First-principles data

According to DFT-PBE, Na2CoFeF6 (C2/m) has a lowest ω_opt(Γ) (< 0 if imaginary) of 75.47 cm-1.